crystal, space group, case, theory, remark, result
zinc-blende GaAs, F-43m, "Be on Ga's site next to Sn on Ga's site, charge 0, atom: Sn with 4 As at 2.60 to 2.61 Å, part of the defect", HSE06 ΔSCF on r²SCAN geometries, "such values missed their lab check, which had only other elements; one k-point can split like atoms by about 0.3 eV", ΔEB(Sn 3d) relative to Sn_Ga (q = +1) -0.27 eV
monoclinic hafnia, -, "Sn-C pair (SnHf–CO), charge +2, on the O site with 3 Hf at 2.04 to 2.14 Å, atom: Sn with 2 O at 2.02 to 2.13 Å and 1 C at 2.09 Å, part of the defect", r²SCAN ΔSCF, "such values missed their lab check, which had only other elements", ΔEB(Sn 3d) relative to Sn_Hf (q = 0) -0.46 eV; initial-state Sn 3d binding-energy shift with respect to the Sn_Hf defect with charge 0 -0.08 eV; final-state screening term in ΔEB(Sn 3d) relative to Sn_Hf(q = 0) -0.38 eV